Simulation summary

Calculations on interstitial O at the (101) twin boundary in NiSi with the MnP structure (one segregated atom for every 1.01 nm² of boundary) with r²SCAN (remark: not checked against measurements) yield a segregation energy from its most stable form, which pushes one Ni off its site into an interstice, in bulk NiSi (negative if bound) (most stable site) of -1.94 eV.